Simulation summary

With rev-vdW-DF2, we obtain for CdSnAsSb (Cm) a mean atomic volume of 33 A^3/atom.
With PBEsol, we obtain for Cs2NaWF6 (Fm-3m) a mean atomic volume of 17 A^3/atom.
With N12, we obtain for LaAl2SiSn (P3m1) a mean atomic volume of 23 A^3/atom.
Calculations on InGeCrF6 (P3) (-0.75% strain applied along the [11-20] axis) with r²SCAN+rVV10 yield a mean atomic volume of 16 A^3/atom.
With PBEsol, we obtain for Cd4N2BrI (R-3m) a mean atomic volume of 19 A^3/atom.
With r²SCAN+SOC, we obtain for NbMo3 (Fm-3m) a mean atomic volume of 16 A^3/atom.
With r²SCAN+D3(BJ), we obtain for InSe (C2/m) (-3% strain applied along the [001] axis) (remark: doubtful: it relaxed to a cell whose proportions differ from the given one's by over 8%) a mean atomic volume of 26 A^3/atom.
Calculations on Cs2MoO2S2 (C2/c) with LDA (remark: doubtful: it relaxed to a cell whose proportions differ from the given one's by over 8%) yield a mean atomic volume of 25 A^3/atom.
Calculations on BaO4 (C2/c) with HSE12s yield a mean atomic volume of 14 A^3/atom.
With LDA, we obtain for BaIn2Ga2 (I4/mmm) (under 6 GPa) a mean atomic volume of 22 A^3/atom.
With r²SCAN, we obtain for BaScGeF (P4/nmm) a mean atomic volume of 25 A^3/atom.
With PET-OMat-S (machine-learned potential), we obtain for SiSn (Imm2) (at 2 GPa) a mean atomic volume of 28 A^3/atom.